Sc2In2P3F3 (space group C2), +1.5% uniaxial strain along [010] by HSE06 -> atomic volume 20.6 A^3/atom
Hf2N3Sc (space group P-3m1, no. 164) by PBEsol -> wavenumber of the lowest-lying optical phonon at the Brillouin zone centre (negative if imaginary) 109.7 cm-1
HfPt2S6 (space group P-31m, no. 162) by LDA -> C13 24.44 GPa, C33 35.39 GPa, C44 1.62 GPa, Poisson's ratio (Voigt–Reuss–Hill average) 0.381
Be2SnGePAs3 (space group P1) by GLLB-SC -> CBM effective mass 0.33 mₑ
AgAlCu3Ni3 (space group R3m, no. 160) by mBEEF (remark: doubtful: it includes the strain energy of another functional's geometry) -> formation energy from the elements -0.06 eV atom⁻¹
CaHfK2Se4 (space group P2/m, no. 10) by HSE06 -> formation energy from the elements -1.67 eV atom⁻¹
nitrogen (space group P-1, no. 2), -0.75% uniaxial strain along [010] by rev-vdW-DF2 -> longest N bond length in the first coordination shell 1.111 Å, ⟨ε_⊥⟩ 0.259 %
AuCuOS (space group R3m, no. 160) by MACE-MPA-0 (machine-learned potential) (remark: without LO-TO splitting) -> maximum zone-center phonon frequency (no LO-TO splitting) 539 cm-1